Computed values

crystal  symmetry  system  theory  remark  result
ZrRhBi  F-43m  biaxial ε_∥ = +2%, (001) plane  optB88-vdW  -  atomic volume 22.8 Å^3/atom
MoAu6Al  P4/mmm  -  DFT-PBEsol  not the ground state; without LO-TO splitting  highest optical phonon frequency at Γ 189 cm^-1
TlF  P4/nmm  pressure: 1 GPa  vdW-DF3-opt2  without LO-TO splitting  highest optical phonon frequency at Γ 209 cm^-1
GaS  R3m  +3% biaxial strain in the (0001) plane, other dimensions held  r2SCAN+D3(BJ)  -  strain energy per atom 16.92 meV/atom; average in-plane stress (σ_xx + σ_yy)/2 (tensile > 0) 4.138 GPa